DFT results

PuAl2 (Cmmm) by PBEsol → lattice parameter a 4.655 Å, b-axis lattice constant 8.087 Å, unit-cell edge length c 2.900 Å, calculated density 9.065 g cm⁻³, average nearest-neighbour interatomic distance 2.754 Å; vs observed: PuAl2 (Cu2Mg type, Fd-3m): density 8.06 g/cm³ (X-ray)
iron nickel fluoride (FeNiF6) (R-3) by r2SCAN → lattice parameter a 4.949 Å, unit-cell edge length c 13.14 Å, calculated density 4.085 g cm⁻³, average nearest-neighbour interatomic distance 1.888 Å, minimum first-shell distance around Ni 1.900 Å, largest Ni–ligand distance in the first coordination shell 1.900 Å
SbPbF7 (P-1), at 2 GPa by r2SCAN+rVV10 → lattice parameter a 4.625 Å, b-axis lattice constant 7.273 Å, unit-cell edge length c 7.430 Å, calculated density 6.592 g cm⁻³, average nearest-neighbour interatomic distance 1.978 Å, minimum first-shell distance around Sb 1.881 Å
Sc-Pt-Zn compound Sc4Pt3Zn (P4/mmm), under biaxial strain of +0.8% in the (001) plane by r2SCAN → lattice parameter a 3.362 Å, unit-cell edge length c 12.77 Å, calculated density 9.555 g cm⁻³, average nearest-neighbour interatomic distance 2.854 Å, minimum first-shell distance around Sc 2.845 Å, largest Sc–ligand distance in the first coordination shell 3.362 Å